Task: estimate the scalar-relativistic ωB97M-V result for an isolated pair of neutral Zr and Pb atoms (lowest electronic state found, relative to the separate atoms) (remark: not checked against measurements).
Answer: interaction potential at an internuclear distance of 0.35 Å 11001.0 eV, interaction potential at an internuclear distance of 0.4 Å 7579.1 eV, interaction potential at an internuclear distance of 0.45 Å 5305.5 eV, interaction potential at an internuclear distance of 0.5 Å 3797.5 eV, interaction potential at an internuclear distance of 0.6 Å 2095.7 eV and interaction potential at an internuclear distance of 0.7 Å 1232.6 eV